DFT results

When Mo2 Re1 S8 V1 (space group Pmm2, orthorhombic) ((010) biaxial strain, ε = +3%) is calculated with PBE+D3(BJ), the longest S–neighbour distance in the first coordination sphere is 2.428 Å and the out-of-plane strain normal to (010) is -0.411 %.
When ordered W0.5Mo0.5 (space group Cmme, orthorhombic) ((010) biaxial strain, ε = +1%) is calculated with DFT (PBE), the density of states within about 0.2 eV of the Fermi energy is 0.564 states/eV per atom, the mean Fermi speed is 7.114 10⁵ m/s, the energy difference ΔE with respect to the unstrained lattice is 4.568 meV atom⁻¹ and the mean in-plane stress (negative in compression) is 4.467 GPa.
When 6H-ZnS (space group P63mc) (started as P63mc) is calculated with r²SCAN+D4, the calculated band gap is 2.8 eV. When it is measured, the band gap is 3.84 eV (6H).
We ran DFT-LDA on ordered AlAs0.75P0.25 (space group P-43m, cubic) and found that its C44 is 55.51 GPa, its Poisson's ratio from the Hill-averaged bulk and shear moduli is 0.272, its theoretical Vickers hardness (Hv, empirical model) is 6.441 GPa, its longitudinal sound velocity vl (polycrystalline) is 6.271 km s⁻¹, its transverse acoustic velocity vT in polycrystalline form is 3.508 km s⁻¹ and its elastic Debye temperature θD is 416.3 K.
When Hf1 O8 Ta1 Ti2 (space group Pmmm, orthorhombic) (+1% biaxial strain parallel to (001), zero out-of-plane strain) is calculated with r2SCAN meta-GGA, the mean NN distance is 2.012 Å, the d_min(Ti–first shell) is 2.003 Å and the longest Ti–neighbour distance in the first coordination sphere is 2.069 Å.
We ran DFT-LDA on N6 Sc5 Y1 (space group P-3m1, trigonal) and found that its formation energy is -2.3 eV per atom.
We ran SevenNet-l3i5 (machine-learned potential) on Ga1 P1 S1 Zn1 (space group R3m, rhombohedral) (-1.5% biaxial strain parallel to (0001), zero out-of-plane strain) and found that its energy difference ΔE with respect to the unstrained lattice is 4.783 meV atom⁻¹ and its mean in-plane stress (negative in compression) is -2.564 GPa.
When Ge1 Li8 O8 Si1 (space group Amm2, orthorhombic) (+1% strain along [010], no Poisson relaxation) is calculated with r2SCAN meta-GGA, the calculated direct gap Eg,dir is 5.040 eV.